First-principles data

## orthorhombic MnGeN<sub>2</sub>
r2SCAN+rVV10 results
volume: 11.7 Å³/atom